Simulation summary

Compound  Case  Functional  Remark  Result
amorphous In-Ga mixed oxide with a molar In-to-Ga ratio of 1:5  Ga atom (bonded to 4 O; 2.23 Å from the defect) at an O vacancy with two H 4.2 and 7.2 Å away (charge +2; as one H on metal and a hydroxyl; the missing O was bonded to 3 Ga; the metals nearest to the vacant site are Ga at 1.9 Å, Ga at 2.2 Å, Ga at 2.3 Å, Ga at 3.0 Å and Ga at 3.0 Å)  LAK on r2SCAN geometries  such values missed their lab check; a learned potential made the glass; the sign means little, as η is near 1  nuclear quadrupole coupling constant C_Q of ⁷¹Ga 10.2 MHz
amorphous In-Ga mixed oxide with a molar In-to-Ga ratio of 1:2  Ga atom (bonded to 4 O; to 5 O without the defect; 3.27 Å from the defect) at interstitial H (charge -1; as H on metal; nearest metals Ga at 1.5 Å, Ga at 2.8 Å, Ga at 3.0 Å, Ga at 3.3 Å and In at 3.4 Å)  r2SCAN  such values missed their lab check; a learned potential made the glass; usually not the lowest form at this charge  nuclear quadrupole coupling constant C_Q of ⁷¹Ga 14.0 MHz; electric field gradient asymmetry parameter 0.54
amorphous 1:4:1 indium-gallium-zinc oxide  Ga atom (bonded to 4 O; 3.47 Å from the defect) at an O vacancy (charge 0; the missing O was bonded to 3 Ga; nearest metals Ga at 1.4 Å, Ga at 1.7 Å, Ga at 2.4 Å, Ga at 3.5 Å and In at 3.6 Å)  HSE06 on r2SCAN geometries  such values missed their lab check; a learned potential made the glass  nuclear quadrupole coupling constant C_Q of ⁷¹Ga -12.2 MHz
amorphous Ga2O3  Ga atom (bonded to 4 O; 3.87 Å from the defect) at interstitial H (charge -1; as H on metal; nearest metals Ga at 1.6 Å, Ga at 1.9 Å, Ga at 2.9 Å, Ga at 3.0 Å and Ga at 3.4 Å)  r2SCAN  such values missed their lab check; a learned potential made the glass; usually not the lowest form at this charge; includes a lasting rearrangement of the glass  nuclear quadrupole coupling constant C_Q of ⁷¹Ga -14.4 MHz; electric field gradient asymmetry parameter 0.59
amorphous Ga-Zn mixed oxide with a molar Ga-to-Zn ratio of 5:1  Ga atom (bonded to 5 O at 1.88 to 1.99 Å), defect-free, quenched sample 6  r2SCAN with semicore states  such values missed their lab check; a learned potential made the glass  nuclear quadrupole coupling constant C_Q of ⁷¹Ga 16.7 MHz
amorphous Ga-Zn mixed oxide with a molar Ga-to-Zn ratio of 1:1  Ga atom (bonded to 4 O; to 5 O without the defect; 2.29 Å from the defect) at an O vacancy holding one H (charge -1; as H on metal; the missing O was bonded to 2 Ga and 2 Zn; nearest metals Ga at 1.7 Å, Zn at 2.1 Å, Ga at 2.3 Å, Zn at 2.4 Å and Zn at 2.8 Å)  HSE06 on r2SCAN geometries  such values missed their lab check; a learned potential made the glass; it may ionize in a larger cell; metals trap two of the electrons  nuclear quadrupole coupling constant C_Q of ⁷¹Ga -21.5 MHz
amorphous Ga-Zn oxide (Ga:Zn = 1:2)  Ga atom (neighbours O at 1.82, 1.88 and 1.89 Å; H at 1.57 Å; nearest metal Zn at 3.15 Å; 1.57 Å from the defect) at interstitial H (charge -1; as H on metal; nearest metals Ga at 1.6 Å, Zn at 2.9 Å, Zn at 3.1 Å, Ga at 3.2 Å and Zn at 3.4 Å)  r2SCAN  such values missed their lab check; a learned potential made the glass; usually not the lowest form at this charge  nuclear quadrupole coupling constant C_Q of ⁷¹Ga -21.5 MHz; electric field gradient asymmetry parameter 0.42
a-InGaZnO4 model prepared by cooling at 3 K/ps  Ga atom (bonded to 4 O at 1.82 to 1.86 Å) (the highest in coupling of 3 such), defect-free, quenched sample 6  LAK on r2SCAN geometries  such values missed their lab check; a learned potential made the glass; the sign means little, as η is near 1  nuclear quadrupole coupling constant C_Q of ⁷¹Ga 7.1 MHz